Simulation summary

GGA-PBEsol predicts that Co2Ni5 (space group Immm) has a longest Ni bond length in the first coordination shell of 2.460 Å.